Simulation summary

hexagonal Mg3BN3, Ge on the B site, 25% Ge doping
functional: HSE06
cell spin magnetic moment: 1 μB
largest on-site spin moment: 0.200 μB

Mn2Cl2BrI [Cm, No. 8], neutral Mn self-interstitial, 24 atoms per supercell
functional: r2SCAN
remark: doubtful: the moment doesn't fit the electron count, so bands are partly filled on this k-mesh
cell spin magnetic moment: 4.171 μB
largest on-site spin moment: 4.497 μB

MgAl2O4 [Cmcm, No. 63], W on the Al site, site fraction 1/12
functional: MVS
cell spin magnetic moment: 3.03 μB
largest on-site spin moment: 2.265 μB

Ge11Si [P1], neutral Ge vacancy (site 2 of 6), 36-atom cell
functional: HSE06
remark: doubtful
cell spin magnetic moment: 0.250 μB
largest on-site spin moment: 0.116 μB